{"formula": "monoclinic HfTiN2", "sg": "C2/m, no. 12", "case": "(100) facet, 4.6 Å thick layer", "xc": "DFT (r2SCAN)", "WF [eV]": 3.99}
{"formula": "Nb2Co3Al", "sg": "P63/mmc", "xc": "MACE-MPA-0 (machine-learned potential)", "Voigt–Reuss–Hill shear modulus [GPa]": 71.61, "E_VRH [GPa]": 191.8, "elastic stiffness coefficient c11 [GPa]": 327.6, "elastic stiffness coefficient c12 [GPa]": 126.5, "elastic stiffness coefficient c13 [GPa]": 146.0, "elastic stiffness coefficient c33 [GPa]": 299.4}
{"formula": "monoclinic Sr6LiMgPd6", "sg": "C2/m, no. 12", "xc": "DFT (r2SCAN)", "compression modulus [GPa]": 45}
{"formula": "cubic AlY", "sg": "Pm-3m, no. 221", "case": "(110) facet, 15.1 Å thick layer", "xc": "DFT (PBEsol)", "density of electronic states g(E) within roughly 0.2 eV on either side of the Fermi level [states/eV per atom]": 0.499}
{"formula": "hexagonal La2Cu6P3", "sg": "P-62m, no. 189", "xc": "DFT (r2SCAN)", "enthalpy of formation [eV atom⁻¹]": -0.66}
{"formula": "rhombohedral ZrTi3Se8", "sg": "R-3m, no. 166", "case": "two-dimensional structure, 1 layer thick", "xc": "HSE06+D3(BJ)", "remark": "doubtful", "EA [eV]": 5.21}
{"formula": "Mn7RuN8", "sg": "Fmmm", "case": "close pair", "xc": "DFT (r2SCAN)", "remark": "not the ground state; doubtful", "pairwise interaction energy ΔE_int (positive = repulsive) [eV]": -0.023}
{"formula": "monoclinic Sn3Ge5Se3Te5", "sg": "Pm, no. 6", "case": "neutral tin interstitial, 32-atom supercell, elemental reference states", "xc": "hybrid DFT (HSE06)", "remark": "doubtful: it includes the strain energy of another functional's geometry", "formation energy E_f [eV]": 1.66}